Computed values

NbIr(100) on a GaP(110) substrate was studied in r²SCAN+rVV10 with HSE06 band edges (remark: this method failed a lab check: a barrier's change between two metals on one substrate), where its Ec − EF at the interface equals 1.19 eV and its EF − Ev at the interface equals 1.03 eV.

Within r²SCAN+rVV10 with HSE06 band edges, Cu(111)/single-layer PtS2 (remark: this method failed a lab check: a barrier's change between two contacts, against spectra) is found to have an Ec − EF at the interface of 1.013 eV and an EF − Ev at the interface of 1.637 eV.

Within r²SCAN+rVV10 with HSE06 band edges, CoSn2(110) on an AlGaN2(010) [wurtzite (10-10)] substrate (remark: this method failed a lab check: a barrier's change between two metals on one substrate) is found to have an Ec − EF at the interface of 2.06 eV and an EF − Ev at the interface of 2.33 eV.

the Er3Si5/Si(110) metal-semiconductor junction, with C segregation was studied in r²SCAN with HSE06 band edges (remark: this method failed its lab check; 4f levels left out), where its Ec − EF at the interface equals 0.37 eV and its EF − Ev at the interface equals 0.75 eV.

the 4H-SiC–a-Ca2Y2O5 interface was studied in r²SCAN with hybrid band edges (remark: a learned potential made the glass; this method failed a lab check: barrier for electrons), where its conduction band offset (Ca2Y2O5 minus 4H-SiC) equals -0.136 eV.

Within r²SCAN+rVV10 with HSE06 band edges, In(001)/single-layer MoS2 (remark: this method failed a lab check: a barrier's change between two contacts, against spectra) is found to have an Ec − EF at the interface of 0.357 eV and an EF − Ev at the interface of 1.721 eV.

Within r²SCAN+rVV10 with HSE06 band edges, Pd4S(110) on a PbO(100) substrate (remark: this method failed a lab check: a barrier's change between two metals on one substrate) is found to have an Ec − EF at the interface of 0.96 eV and an EF − Ev at the interface of 1.94 eV.

the TaB2/β-Ga2O3(001) metal-semiconductor junction was studied in r²SCAN with HSE06 band edges (remark: this method failed its lab check), where its Ec − EF at the interface equals 0.28 eV and its EF − Ev at the interface equals 3.91 eV.

the Ta2Si/Si(100) metal-semiconductor junction, with Se segregation was studied in r²SCAN with HSE06 band edges (remark: this method failed its lab check), where its Ec − EF at the interface equals 0.21 eV and its EF − Ev at the interface equals 0.91 eV.

Within r²SCAN with HSE06 band edges, the LaZn/InAlAs2(110) metal-semiconductor junction (remark: this method failed its lab check) is found to have an Ec − EF at the interface of 0.33 eV and an EF − Ev at the interface of 1.03 eV.

Within r²SCAN+rVV10 with HSE06 band edges, ScRh3(110) on a Sr3P4(010) substrate (remark: this method failed a lab check: a barrier's change between two metals on one substrate) is found to have an Ec − EF at the interface of 0.54 eV and an EF − Ev at the interface of 0.96 eV.

Within r²SCAN+rVV10 with HSE06 band edges, Hf3Si2(100) on an InN(10-10) substrate (remark: this method failed a lab check: a barrier's change between two metals on one substrate) is found to have an Ec − EF at the interface of -0.82 eV and an EF − Ev at the interface of 1.51 eV.

NiGe(001) on a tetragonal HfO2(100) substrate was studied in r²SCAN+rVV10 with HSE06 band edges (remark: this method failed a lab check: a barrier's change between two metals on one substrate), where its Ec − EF at the interface equals 2.06 eV and its EF − Ev at the interface equals 4.25 eV.

Within r²SCAN+rVV10 with HSE06 band edges, I4/m Ta4N5(100) on Pbcn CaB2O4(101) (remark: this method failed a lab check: a barrier's change between two metals on one substrate) is found to have an Ec − EF at the interface of 2.82 eV and an EF − Ev at the interface of 4.40 eV.

Nb3Te4 on AlP(001) was studied in r²SCAN with HSE06 band edges (remark: this method failed its lab check), where its Ec − EF at the interface equals 0.73 eV and its EF − Ev at the interface equals 1.52 eV.

Within r²SCAN with HSE06 band edges, the ZrRu/Ge(111) metal-semiconductor junction (remark: this method failed its lab check) is found to have an Ec − EF at the interface of 0.45 eV and an EF − Ev at the interface of 0.21 eV.